First-principles data

r2SCAN+rVV10 predicts that Hf₀.₅Zr₀.₅O₂:Sr (Pca2₁, 3.12% cation-site substitution, 1.56% of O sites vacant for charge balance) ((001) film at -1% biaxial strain, one quasi-random Zr16Hf15SrO63 cell) has a mean Bader charge of O of -1.35 e.